DFT results

Task: estimate the r2SCAN result for RaCN₂(312) (space group I4/mcm, #140).
Answer: surface formation energy 0.58 J/m2

Task: estimate the r2SCAN result for the (02-21) surface of (CO2)3(Cl2) (space group R-3c).
Answer: surface formation energy 0.00 J/m2